Computed values

[PBEsol ΔSCF on r²SCAN+rVV10 geometries] bare Ru(0001), surface Ru atom (bonded to 9 Ru, and to Se of the adsorbate; level with the adsorbate-free surface's top heavy atom) beside reacted H2Se (split into Se (on Ru) and 2 × H (on Ru)), coverage 0.99 per nm² (remark: its lab check passed, but had no case like this; other products may be lower): Ru 3d5/2 binding energy (referenced to the Fermi level, calibrated to one measured line) = 279.73 eV, EB(Ru 3d5/2) − EB(substrate Ru 3d5/2) = -0.27 eV